First-principles data

Crystal & Symmetry & Functional & Debye temperature derived from elastic moduli [K] \\
\hline
ordered Mg0.5Zn0.5Se & R3m & PBEsol & 249.3 \\
CdLiKTe2 & P3m1 & PBEsol & 179.8 \\
Mo5Sc & Cmmm & HSE06 & 450.6 \\
PbNb5 & Cmmm & r2SCAN & 298.0 \\
Ir3CoSb4TeSe3 & R3 & PET-OMat-S (machine-learned potential) & 311.4 \\
W5Ti3 & C2 & PBEsol & 323.7 \\
Li2AgPS4 & I-42m & PBEsol & 271.9 \\
ZnBeGe2N4 & I-4 & PBEsol & 697.1 \\